wurtzite Al0.75Sc0.25N with Ga on 16.7% of the cation sites, stress-free, one quasi-random Al28Sc12Ga8N48 cell, single domain by r2SCAN+rVV10 (remark: this method missed its lab check) => piezoelectric modulus d$_{33}$ 12.4 pm/V, piezoelectric modulus d$_{31}$ -4.8 pm/V, piezoelectric modulus d$_{15}$ -2.8 pm/V, thin-film piezoelectric coefficient d33,f along c, substrate-clamped 7.77 pm/V
Si dangling bond (backed by three Si) with added F near the interface of SiO2 on Si(001) (model 3), depth in Si = 0.9 Å, relative to interface 2 by HISS (remark: one site in one model; the site was built around H, so may be tight; a lower structure may be missing; not checked against measurements) => E$_b$(F) at constant q = 0 (vs. free F atom, E$_b$ > 0 means bound) 5.61 eV, F detachment energy to a free atom (electron chemical potential at the Si valence band top, positive if bound) 5.61 eV, dissociation energy to release a free F atom with the Fermi level at midgap of Si (positive if bound) 5.61 eV, F detachment energy to a free atom (electron chemical potential at the Si conduction band bottom, positive if bound) 5.48 eV
Lu-doped layered hexagonal Al$_{0.67}$Sc$_{0.33}$N (16.7% of cation sites, layers held flat), cell and ions relaxed to zero stress, single Al$_{24}$Sc$_{16}$Lu$_8$N$_{48}$ SQS cell by PBEsol (remark: not checked against measurements) => energy difference from the wurtzite phase, E − E$_{wurtzite}$ 36.6 meV per formula unit
Zr-doped rocksalt AlN with Zr on 12.5% of cation sites and charge-compensating cation vacancies on 4.17%, cell and ions relaxed to zero stress, single Al$_{40}$Zr$_6$N$_{48}$ SQS cell by r2SCAN+rVV10 => mean Bader charge on Al atoms 2.53 e, mean Bader charge on Zr atoms 2.37 e, mean Bader charge on N atoms -2.41 e
clean Si(100)-p(2×2) with buckled dimers, one impact of a neutral 25 eV Ar atom, incident along the normal, aimed at a point 0.1 Å from the middle of the widest gap between the top atoms, on a line that passes 2.00 Å from Si 1.4 Å below the top and 0.10 Å from Si 2.7 Å below the top, slab at 0 K, depths below the host's highest atom, negative above it by r2SCAN molecular dynamics (remark: one trajectory, not a mean) => shortest projectile–atom distance in the 36 fs snapshot 1.60 Å, shortest projectile–atom distance in the 50.5 fs snapshot 2.37 Å, shortest projectile–atom distance in the 214.5 fs snapshot 2.90 Å, shortest projectile–atom distance in the 382.5 fs snapshot 2.93 Å, shortest projectile–atom distance in the 547.5 fs snapshot 3.03 Å, shortest projectile–atom distance in the 682.5 fs snapshot 4.18 Å
a 4-layer stack of GaS in AbbA BccB AbbA BccB stacking, sites lettered from the bottom, anions in capitals by r2SCAN+rVV10 (remark: not checked against measurements) => difference in mean electrostatic potential at the atomic sites (layer 2 minus layer 1, counted from the bottom) -4.5 mV, 2D electron density gained by layer 2 from layer 1 beneath it 0.50 ×10¹² cm⁻², difference in mean electrostatic potential at the atomic sites (layer 3 minus layer 2, counted from the bottom) 11.1 mV, 2D electron density gained by layer 3 from layer 2 beneath it -0.54 ×10¹² cm⁻², difference in mean electrostatic potential at the atomic sites (layer 4 minus layer 3, counted from the bottom) -17.0 mV, 2D electron density gained by layer 4 from layer 3 beneath it 0.55 ×10¹² cm⁻²
H-terminated 4H-SiC(000$\bar{1}$) with bilayer steps, band of the umbrella of SiH3 bonded to Si (one mode per cell) at the reacting site after the step SiH2(g) + H* → SiH3* (at a surface Si atom at a step's edge; with very narrow terraces), 2.6 nm² supercell by r2SCAN+rVV10 (remark: not checked against measurements; the product may have lower forms) => infrared band strength per cell for out-of-plane polarisation 46 km/mol
o-hafnium(IV) oxide (space group Pca2$_1$), K-on-Hf substitution (K$_\text{Hf}$) by r²SCAN (remark: this charge state isn't settled) => shortest K–O bond length, q = -3 2.29 Å, off-centre displacement of the K atom at charge -3 0.10 Å
wurtzite Al$_{0.75}$Sc$_{0.25}$N alloyed with Zn and Hf at 2.08% and 2.08% of the cation sites, respectively, cell and ions relaxed to zero stress, single Al$_{34}$Sc$_{12}$HfZnN$_{48}$ SQS cell by LDA => clamped static relative permittivity perpendicular to the c axis 9.60, static k value along c at fixed strain 12.87
tetragonal HfSiO$_4$ (hafnium(IV) silicate) (space group I4$_1$/amd), La-on-Hf substitution (La$_\text{Hf}$), charge -1, atom: Hf with 8 O at 2.10 to 2.38 Å, 3.6 Å from the defect by HSE06 ΔSCF on r2SCAN geometries (remark: such values missed their lab check, which had only other elements; the frozen core may make Hf's shifts 10 to 20% too large) => Hf 4f binding energy shift with respect to the pristine bulk -0.31 eV
clean TiN(100), reaction [C2H3O2]* + MoOCl4 → Cl* + [C2H3O2]MoOCl3* at a full inhibitor layer of acetic acid (bound by AcOH → C2H3O2* + ½ H2; 5.6 per nm²), 10 Pa gas pressure, 1.78 nm² cell by transition-state theory on optB88-vdW//r2SCAN+rVV10 (remark: not checked against measurements; an unconfirmed saddle; each molecule is taken to wait as the bound ion; the adsorbed precursor is ionized, so this holds only at about one per cell; the product can fall back, so it assumes a further step that takes 1 s; with estimated vibrations) => log₁₀ of the net reaction rate per surface site (s⁻¹) at 250 °C, side reactions ignored -10.2, log₁₀ of the net reaction rate per surface site (s⁻¹) at 400 °C, side reactions ignored -6.0, log₁₀ of the net reaction rate per surface site (s⁻¹) at 550 °C, side reactions ignored -6.5
Ge(001)-2x1:Cl, reaction SiH4(g) + Cl* → H* + SiH3Cl(g) (exchange with a surface group; the two bonds swap partners) at a surface Ge atom, surface cell area 2.56 nm² by transition-state theory on r2SCAN+rVV10 (remark: not checked against measurements) => log₁₀ of the rate of crossing the barrier from the gas, per free site, in s⁻¹, at p = 1 Torr and T = 300 °C -7.2, log₁₀ of the rate of crossing the barrier from the gas, per free site, in s⁻¹, at p = 1 Torr and T = 400 °C -5.6, log₁₀ of the rate of crossing the barrier from the gas, per free site, in s⁻¹, at p = 1 Torr and T = 500 °C -4.4
amorphous In-Ga oxide (In:Ga = 1:5), O atom (neighbours Ga at 1.89 Å (which has 3 O), Ga at 1.92 Å (4 O), In at 2.24 Å (6 O); 2.03 Å from the defect) at an O vacancy holding one H (charge 0; as H on metal; the missing O was bonded to 3 Ga; nearest metals Ga at 1.6 Å, Ga at 1.9 Å, Ga at 2.3 Å, Ga at 3.4 Å and Ga at 3.6 Å) by r²SCAN (remark: not checked against measurements; a learned potential made the glass; this form is never the stable one in HSE06) => ¹⁷O a$_{iso}$ -59.3 MHz, ¹⁷O hyperfine principal value (smallest in magnitude) -45.6 MHz, ¹⁷O hyperfine principal value (intermediate in magnitude) -45.8 MHz, largest-magnitude principal component of the oxygen-17 hyperfine interaction -86.5 MHz
the reaction CH2CCHCCH* + O* → CHCCHCCH* + OH* on Mo(110) by optB88-vdW//rev-vdW-DF2 (remark: the same calculation in rev-vdW-DF2 missed its lab check) => reaction barrier referenced to the separately adsorbed reactants 1.39 eV
shorted SrRuO$_3$(001)/PbTiO$_3$(001)/SrRuO$_3$(001) MFM stack (tetragonal P4mm ferroelectric, SrO electrode termination), 17 cation planes thick, ending in TiO2, cubic perovskite SrRuO3 strained to fit the film, abrupt single-domain model, with Hf in place of all the outermost cations at its top interface by TASK on r2SCAN+rVV10 geometries (remark: not checked against measurements; sensitive to spin; a band edge is near the Fermi level in r2SCAN+rVV10, so carriers may spill into the film; carriers spilled into the film in r2SCAN+rVV10, so barriers and fields reflect a pinned band edge, not the interface; such voltages were far off in lab checks, mostly with the wrong sign) => built-in potential at zero displacement field (top minus bottom electron barrier) -0.09 V
a-InGaZnO$_4$ cooled at a rate of 270 × 10¹² K/s, O atom (bonded to 2 Ga at 1.80 Å), quenched, defect-free, sample ID 5 by r2SCAN with semicore states (remark: such values missed their lab check; a learned potential made the glass; the sign means little, as η is near 1) => ¹⁷O quadrupolar coupling constant C_Q -3.99 MHz
Cl at the Rh(111)/TaN(0001) coincidence interface with N-terminated WC-type TaN, substituting for Rh 1.4 Å from the interface plane, one solute atom per 1.00 nm², matched at 16:13 surface cells, rotated by 13.9°, TaN strained by 1.5% and 1.5% by r²SCAN (remark: not checked against measurements; an idealized interface, with no sites tried inside the TaN) => segregation energy relative to a substitutional site in bulk Rh (negative = favorable segregation) -0.88 eV
gaseous NbMe4, name: tetramethylniobium by ωB97M-V//ωB97X-D3(BJ) => ΔE for cation relaxation from the neutral equilibrium structure -0.34 eV, ΔE for anion relaxation from the neutral equilibrium structure -0.33 eV
ZrN (space group Fm-3m), free-standing 1.15 nm thick (100) film, 5 atomic layers by PBEsol on rescaled r2SCAN geometries (remark: not checked against measurements) => formation energy per atom relative to the parent bulk crystal at 0 K 0.206 eV/atom, excess energy per unit nominal surface area at 0 K 1.59 J/m^2
initially bare Rh(111), after adsorbing 5.4 H per nm², 0.75 nm² cell by r2SCAN+rVV10 (remark: its electronic state is in doubt; r2SCAN+rVV10's magnetism here may be an artefact; this method missed its lab check on level shifts) => work function (WF) 5.34 eV, Φ(modified) − Φ(unmodified) 0.10 eV
substitutional In on the B site next to V_N in suspended monolayer h-BN by rev-vdW-DF2 => stable charge state at midgap Fermi level 0.00 e
Hf(CH3)2Cp adsorbed on Si-terminated HfSi(210) (axes b < c < a) by rev-vdW-DF2 (remark: this method missed its lab check) => formation energy, ΔE$_{form}$, using solid Hf, CH$_4$ gas and H$_2$ gas as references 4.02 eV
cubic HfN (hafnium(III) nitride) (space group Fm$\bar{3}$m), vacancy-mediated Co diffusion, substitutional on the Hf site, paired with V_Hf by PBEsol on r2SCAN geometries (remark: not checked against measurements; activation energies built on it missed their lab check) => migration barrier in all three dimensions 3.11 eV, highest saddle-point energy for solute jumps, relative to the most stable solute–vacancy pair 3.11 eV
non-crystalline SiCN hydrogenated to 39 at.% H (cell formula Si$_{36}$N$_{22}$C$_{28}$H$_{54}$), reaction Si-H + NH3 → Si-NH2 + H2 of one molecule with one Si-H bond, one representative bond, length 1.49 Å, reacting Si center with 1 H and 3 C neighbors, departing H with 1 Si by transition-state theory on r2SCAN+rVV10 (remark: not checked against measurements; the glass is a bond-switching model; no tunnelling or back reaction) => pre-exponential factor including the ZPE term at 25 °C (log10 of the value in s⁻¹) 14.9, log10 of the first-order rate constant in s⁻¹ at 400 °C for a molecule adjacent to the bond 0.3, log10 of the rate in s⁻¹, normalized per bond, at the equilibrium gas loading for 1 bar and 400 °C -6.6, pre-exponential factor including the ZPE term at 400 °C (log10 of the value in s⁻¹) 13.5, log10 of the first-order rate constant in s⁻¹ at 900 °C for a molecule adjacent to the bond 5.5, log10 of the rate in s⁻¹, normalized per bond, at the equilibrium gas loading for 1 bar and 900 °C -1.2